DFT results

ordered In₀.₂Al₀.₈P (I4̄) | DFT-PBEsol | C13: 63.58 GPa | C33: 121.3 GPa | C44: 56.15 GPa | polycrystalline Poisson's ratio ν (Hill average): 0.279 | Vickers hardness predicted by an empirical model: 6.472 GPa | longitudinal acoustic velocity (polycrystalline average): 6.895 km/s
ordered W₀.₅Mo₀.₅Co (Cmmm) | AM05 (remark: doubtful: it includes the strain energy of another functional's geometry) | ΔHf: 0.01 eV/atom
RuNi₂Zn₃ (P4/mmm) | HISS | near-Fermi-level density of states (DOS, window half-width ≈ 0.2 eV): 0.464 states/eV per atom
ZrNi₄Sn (F4̄3m), at the lattice parameters of ZrNi₄Zn | r2SCAN+rVV10 | near-Fermi-level density of states (DOS, window half-width ≈ 0.2 eV): 0.836 states/eV per atom
ordered TiNiGe₀.₅Si₀.₅ (R3m) | PET-OMat-S (machine-learned potential) (remark: without LO-TO splitting) | highest-frequency Γ mode without LO–TO splitting: 336 cm⁻¹
YP₅ (P2₁/m), [010] axis strained uniaxially by +1.6% | DFT-HSE06 | calculated direct gap Eg,dir: 1.336 eV | total energy per atom referenced to zero strain: 2.616 meV per atom | longitudinal stress in uniaxial tension (+) or compression (−): 2.590 GPa
TiSeTe (P6₃mc) | r2SCAN+D3(BJ) (remark: without LO-TO splitting) | highest-frequency Γ mode without LO–TO splitting: 308 cm⁻¹
YZnPO (R3̄m), +4.5% [11̄00]/[112̄0] shear strain | HISS | wavenumber of the lowest-lying optical phonon at the Brillouin zone centre (negative if imaginary): 92.99 cm⁻¹
TaIrRhNi (Pmmm) | DFT-PBEsol | ΔHf: -0.55 eV/atom
RbKTe₅ (Cm) | DFT-PBEsol | ΔHf: -0.51 eV/atom
CsLaZnTe₃ (Cmcm) | DFT-HSE06 | calculated Eg: 2.34 eV; vs lab value: band gap 2.12 eV (orthorhombic, approximate)
α′-Ag₃In (Pm3̄m), [111] axis strained uniaxially by -1% | BEEF-vdW | calculated Eg: 0.00 eV
TiPtTe₄ (P3̄m1) | optB88-vdW (remark: without LO-TO splitting) | highest-frequency Γ mode without LO–TO splitting: 242 cm⁻¹
half-Heusler HfPtGe | DFT-PBEsol | C44: 82.11 GPa | polycrystalline Poisson's ratio ν (Hill average): 0.324 | longitudinal acoustic velocity (polycrystalline average): 4.407 km/s | polycrystalline shear wave velocity: 2.251 km/s | ΘD (elastic): 281.2 K
Rb₂GeF₂Cl₄ (C2/m) | DFT-PBEsol (remark: without LO-TO splitting) | highest-frequency Γ mode without LO–TO splitting: 570 cm⁻¹
Lu4N2S2Se (C2/m) | DSH+SOC | calculated direct gap Eg,dir: 2.954 eV